Computed values

Crystal & Space group & System & Functional & Remark & Result & lab value \\
\hline
NbPt3 & Pm-3m & - & HSE & - & average DOS within approximately ±0.2 eV of the Fermi level 1.104 states/eV per atom; mean carrier speed at the Fermi energy 2.856 10⁵ m/s & - \\
YbPdCu$_4$ & F-43m & - & GGA-PBEsol & doubtful: two programs disagree under PBEsol & average DOS within approximately ±0.2 eV of the Fermi level 1.208 states/eV per atom & - \\
ZnVF6 & P312 & on the lattice of ZnNbF6 & GGA-PBEsol & - & total magnetic moment per atom 0.1 μB/atom & - \\
HgGaAlS$_3$Se & P1 & - & MVS & - & electron effective mass 0.25 m₀ & - \\
CaS (calcium sulfide) & R3m & - & HSE & - & computed lowest direct band-gap energy E$_{dir}$ 4.316 eV & CaS (Fm-3m): smallest direct gap = 5.3 eV \\
NaAlGe & F-43m & - & DFT-LDA & - & computed band gap E$_g$ 0.3 eV & - \\
NaAlSe$_2$ & C2/c & biaxially strained by +1.6% in the (001) plane & HSE & - & wavenumber of the lowest-lying optical phonon at the Brillouin zone centre (negative if imaginary) 54.77 cm-1 & - \\
MgTlI3 & P21/m & - & DFT-LDA & - & electron effective mass 0.40 m₀ & - \\
Au3InSb2 & I4/mmm & - & rev-vdW-DF2 & - & average volume per atom 24 Å³ per atom & - \\
Cs$_2$GeCl$_2$Br$_2$ & I4/mmm & - & r²SCAN & - & crystal density 3.725 g/cm³; mean nearest-neighbor separation 2.981 Å; lattice parameter a 5.327 Å; c-axis length 17.88 Å; mean distance d$_{avg}$ of the 6 nearest atoms from the Ge site 2.714 Å & - \\
YHOSe & P2$_1$/m & - & r2SCAN+D3(BJ) & - & wavenumber of the lowest-lying optical phonon at the Brillouin zone centre (negative if imaginary) 97.58 cm-1; average high-frequency dielectric constant 5.026; direction-averaged n(0) 2.242 & - \\
Hf$_2$AlN$_3$ & Immm & - & DFT-LDA & - & average DOS within approximately ±0.2 eV of the Fermi level 0.229 states/eV per atom & - \\
A15 V$_3$Au & - & - & HSE & - & E$_f$ 0.0 eV atom⁻¹ & - \\
Te$_4$AsP$_3$Cl$_4$ & P3m1 & - & GLLB-SC & - & computed band gap E$_g$ 1.7 eV & - \\
CaAuSi & P-6m2 & fixed SrAuSi cell & GGA-PBEsol & - & basal-plane ρλ 12.25 10⁻¹⁶ Ω m²; ρλ figure of merit for c-axis transport 25.12 10⁻¹⁶ Ω m² & - \\
AcY2Tl3Te6 & C2/m & - & GGA-PBEsol & - & average volume per atom 35 Å³ per atom & - \\